First-principles data

Compound  Space group  System  Theory  Remark  Result
monoclinic HfO<sub>2</sub>  P2<sub>1</sub>/c  Sr-for-Hf substitution next to interstitial Cu (Sr<sub>Hf</sub>–Cu<sub>i</sub>), charge +1, atom: Sr with 7 O at 2.27 to 2.49 Å, part of the defect  HSE06 ΔSCF on r2SCAN geometries  such values missed their lab check, which had only other elements  Sr 3d BE shift referenced to the strontium-on-hafnium defect with charge -2 0.82 eV
gaseous Ru(allyl)2(cod)  -  name: bis(allyl)(1,5-cyclooctadiene)ruthenium  G0W0@ωB97X-D3(BJ)//ωB97X-D3(BJ)  not checked against measurements  E<sub>B</sub> of occupied level 31 (numbered from the HOMO, degenerate levels grouped) 24.7 eV; E<sub>B</sub> of occupied level 32 (numbered from the HOMO, degenerate levels grouped) 25.7 eV
interstitial hydrogen in amorphous indium–gallium–tin–zinc oxide, In:Ga:Sn:Zn = 2:1:1:2  -  realization no. 5 of the 145-atom cell  HISS  a learned potential made the glass; the activation energy is too high, to judge by measurements on In-Ga-Zn oxides  long-range migration barrier from the lowest-energy site, charge state +1 1.66 eV
Si(110), with one F on each top Si atom  -  etch step (*Si)(*SiF)SiF2 + Br(g) → (*Si)SiBrF2 + *SiF• (Br• breaking the Si-Si chain bond; once the site has reacted with 1 F2), 1.25 nm² cell  r2SCAN+rVV10  -  bond distance of the new Si–Br bond in the final state 2.20 Å
Pd substituting for W in amorphous W<sub>64</sub>B<sub>20</sub>N<sub>16</sub>  -  mean value over the sites sampled  r²SCAN  not checked against measurements; a learned potential made the glass; sites were chosen for an easy hop of the host's atom  attractive interaction energy with a neighbouring W vacancy (negative if repulsive) 0.34 eV; E<sub>m</sub> into a neighbouring V_W 0.36 eV; Q − Q<sub>self</sub> for the vacancy hop, with W as the self-diffusing atom (barrier difference less binding) -0.86 eV
In-Ga-Zn oxide (amorphous, 2:1:1 metal atomic ratio)  -  O atom (neighbours Ga at 1.88 Å (which has 4 O), Ga at 2.01 Å (4 O), Zn at 2.07 Å (4 O), In at 2.24 Å (5 O); 2.52 Å from the defect) at an O vacancy (charge +2; the missing O was bonded to 2 Ga and 1 Zn; nearest metals Ga at 1.8 Å, Zn at 1.9 Å, Ga at 2.7 Å, Ga at 2.7 Å and Ga at 3.4 Å), 1 eV broadening applied, energy calibrant: measured ZnO peak  LAK with a full core hole on r2SCAN geometries  such values missed their lab check; a learned potential made the glass  O K-edge absorption onset at a cross section of 0.25 Mb 532.72 eV; normalized first moment of the O K-edge XAS spectrum over 528–548 eV 538.18 eV; O K-edge XAS peak position (1st of 2 peaks) 534.9 eV; E<sub>peak</sub> (O K-edge XAS, 2nd of 2 peaks) 537.1 eV
an extra B atom in amorphous Al60Ti40  -  in one cell, at the highest saddle of the easiest endless path, with nearby atoms Al 2.01, Ti 2.05, Ti 2.17, Al 2.25, Ti 2.31 Å away  r²SCAN  a learned potential made the glass  Bader charge on B -2.25 e; estimated boron partial volume v_B 10.1 Å³; ΔM on B incorporation -0.79 μB; maximum host-atom displacement (Ti atom) 0.55 Å
interstitial O in amorphous Ga-Zn oxide (Ga:Zn = 1:2)  -  at a site where it rests at charge 0 as a peroxide ion, with O bonded to Ga at 1.94 Å, Ga at 1.94 Å, and O bonded to Zn at 2.05 Å, Zn at 2.06 Å, Fermi level at the conduction band minimum, against ½O2  r²SCAN  a learned potential made the glass; not checked against measurements, and a related check on crystals missed; one site in one model; the holes would rather be in the valence band  E<sub>f</sub> (q = 0) 0.87 eV
tungsten silicide (WSi<sub>2</sub>)  I4/mmm  F bound to the Si vacancy, F coordination: 1 W + 4 Si, vacancy E<sub>f</sub> included, F ref.: HF with H<sub>2</sub> evolved, Si ref.: pure element  r²SCAN  not checked against measurements; vacancy energies converge slowly with the cell's size in this crystal  E<sub>sol</sub> (no ZPE) 3.32 eV; heat of solution with zero-point correction 3.25 eV
zinc-blende GaAs  F-43m  N on As's site next to a vacancy of As, charge +1, C1 symmetry, local vibrational mode: the 2nd highest of 3  r²SCAN  the cell may be too small  vibrational frequency in the harmonic approximation 435 cm-1; vibrational wavenumber in the harmonic approximation using a cell with 64 sites and a single k point 436 cm-1; localised-mode wavenumber in the harmonic approximation for ¹⁵N rather than ¹⁴N on the defect's N site 421 cm-1
AlH(CH<sub>3</sub>)<sub>2</sub> adsorbed on the mixed aluminum/iridium-terminated (110) face of IrAl already covered with 7.8 chlorine atoms per square nanometer  -  1.02 nm² surface supercell  r2SCAN+rVV10//rev-vdW-DF2  the same calculation in rev-vdW-DF2 missed its lab check on clean surfaces; an adsorbed state may be short-lived; it may split as it lands  E<sub>ads</sub> (negative if bound) -1.93 eV
diffusion of the pair of substitutional Zn and a vacancy on Ru sites along the Σ5 (310)[001] symmetric tilt grain boundary in CsCl-type RuAl  -  -  GGA-PBEsol  not checked against measurements  segregation energy relative to the same defect in bulk RuAl (negative = favourable) -1.44 eV
non-crystalline GeS<sub>2</sub>  -  one CO2 molecule, closest guest–host pair O···S at 2.87 Å, in one cell's bottleneck centred 1.87 Å from the nearest atom of the glass without the guest  rev-vdW-DF2 on r2SCAN+rVV10 geometries  not checked against measurements; a learned potential made the glass; a structure isn't fully relaxed  activation energy for diffusion, from the most stable site to the top of the easiest path through the glass 0.75 eV
interstitial-type H defect near the interface of an orthorhombic HfO<sub>2</sub>(100) layer on non-crystalline SiO<sub>2</sub>  -  at a depth of 6.1 Å inside orthorhombic HfO<sub>2</sub> measured from interface 2, with 1 O bond(s) in the +1 charge state and 2 Hf bond(s) in the -1 charge state  TASK  one site in one model; a metastable level in HSE06; the H stays a proton, with its electrons on the stack's own atoms; its depth differs with its charge; the same calculation in HSE06 missed its lab check  E(+1/0) − E<sub>v</sub>, orthorhombic HfO<sub>2</sub> 5.22 eV
pseudomorphic Si<sub>0.5</sub>Ge<sub>0.5</sub> layer on the Si(001) substrate  -  Si atom (bonded to 2 Si at 2.36 Å and 1 Ge at 2.47 Å; 2.1 Å from the defect's centre; 0.7 Å into the Si from the interface) at a Ge vacancy (charge -1; spin moment 1 μB; 0.7 Å into the Si0.5Ge0.5 from the interface) in a stack  PBEsol ΔSCF on HSE06 geometries  atoms' shifts narrowly missed their lab check; one small model of the interface; the mean of any spin-split line; includes a wider rearrangement of the stack; atoms move off their sites; the frozen core made Si's shifts 12% too large in test molecules  Si 2p BE shift vs. the same atom without the defect -0.77 eV
bixbyite In2O3  Ia-3  Tc on In's site, charge +2, spin 1, on the In site with 6 O at a mean 2.19 Å, about C2 symmetry, nucleus: In with 6 O at 2.12 to 2.31 Å, 3.38 Å from the atom with the most spin, mean of 2 alike  HSE06  the isotropic part lacks core polarization  A(¹¹⁵In) principal value (smallest in magnitude) 61.7 MHz; indium-115 hyperfine tensor eigenvalue with the second-largest absolute value 62.0 MHz; A(¹¹⁵In) principal value (largest in magnitude) 70.2 MHz
α-Al<sub>2</sub>O<sub>3</sub>  R-3c  N-for-O substitution next to an O vacancy (NO–VO), charge state +3, C2 symmetry  r²SCAN  -  d(N–O) at the defect 1.557 Å; total spin magnetic moment 0 μB
tantalum nitride (TaN)  Fm-3m  (100) face, 15.4 Å slab, with a stepped cut in a cell of 3.11 × 6.22 Å, on one of the slab's two faces, for the outermost N atom  r²SCAN  in r2SCAN the structure is unstable, or nearly so, even before it's strained; may depend on the slab's thickness; r2SCAN probably overstates the clean faces' magnetism; the clean faces are a reconstruction, which may need heat to form; the slab has begun to turn into another phase  Bader charge (lower of 2 distinct values) -1.77 e; q<sub>Bader</sub> (higher of 2 distinct values) -1.37 e; minimum N–Ta separation (smallest of its 2 different values) 1.884 Å; distance from nitrogen to the closest tantalum atom (greater of 2 distinct values) 2.193 Å
gallium phosphide (GaP)  -  O-for-P substitution next to an O-for-P substitution (OP–OP), charge -2, C1 symmetry, local vibrational mode: the highest of 5, mainly a stretch of Ga-O  PBEsol at r2SCAN's lattice  the cell may be too small  vibrational wavenumber in the harmonic approximation using a cell with 64 sites and a single k point 579 cm-1
the gas-phase protolysis MoO2I2 + (CH3)3CNH2 → MoO2((CH3)3CNH)I + HI  -  -  ωB97X-D3(BJ)  -  reacting Mo-I bond length in reactant 1 2.57 Å; Mayer bond index for the Mo-I bond that reacts in the first reactant 1.12; Hirshfeld partial charge on the Mo atom of the first reactant 0.75 e; H–N bond length (reacting bond, second reactant) 1.02 Å; Mayer bond order of the second reactant's reacting hydrogen–nitrogen bond 0.99
HfZrO4  Pc  Ga on Hf's site next to Si on Hf's site, polar orthorhombic phase, Hf and Zr in alternate (001) planes, charge 0, spin 1/2, about C1 symmetry, nucleus: Ga with 4 O at 1.89 to 1.96 Å, part of the defect, 2.89 Å from the atom with the most spin  HSE06  a lower, rearranged state exists  C<sub>Q</sub>(⁶⁹Ga) 23.5 MHz; asymmetry parameter of the electric-field-gradient (EFG) tensor 0.42; net unpaired spin inside the atomic Voronoi polyhedron -0.001 electrons; p-projected spin magnetization within the atom's PAW sphere -0.001 electrons
O-covered Ag(111) at a coverage of 6.9 O atoms/nm², starting from the clean surface  -  removal of one surface atom as Ag(g), surface unit cell of 0.86 nm²  rev-vdW-DF2//r2SCAN+rVV10  not checked against measurements; a rebuilt layer, which a real surface needn't reach; an upper bound  minimum removal energy over the sites sampled, any ligands coming from the surface 2.91 eV
single P adatom on a clean TiN(111) slab terminated by Ti  -  -  rev-vdW-DF2  -  distance to the closest Ti atom at the energetically most favorable site 2.44 Å; height above the topmost atom of the clean surface at the most stable adsorption site 1.78 Å; net Bader charge at the lowest-energy adsorption site -1.21 e; adatom spin moment magnitude (Hirshfeld) at the preferred adsorption site 0.00 μB
the reaction SiF4* → SiF3* + F* on Ru/Si-terminated CsCl-type RuSi(110) precovered with 12.3 F per nm²  -  0.97 nm² cell  RPBE//rev-vdW-DF2  the layer has a lower arrangement that the search missed; the surface itself rearranges; counts from the reactant's rearranged layer; may include a further rebuilding of the surface; it binds differently on the clean surface  change in transition-state energy from the clean surface, with both energies relative to the gas 1.60 eV